First-principles data

## Mg-doped Pbcn HfO₂ (6.25 cat.% Mg) with compensating O vacancies on 3.12% of O sites, zero stress, one Hf₃₀Mg₂O₆₂ special quasirandom structure (SQS)
r2SCAN+rVV10 results
remark: not checked against measurements
shortest pseudocubic lattice parameter: 4.959 angstrom
length of the middle pseudocubic axis: 5.166 angstrom
largest pseudocubic lattice parameter: 5.581 angstrom